Calculated properties

When tetragonal Mn2Hf2CSi2 (space group No. 139) (nonmagnetic calculation) is calculated with DFT (PBEsol), the cell length a is 3.755 Å, the c-axis lattice parameter is 13.19 Å, the mass density is 9.555 g/cm3 and the average nearest-neighbour interatomic distance is 2.152 Å.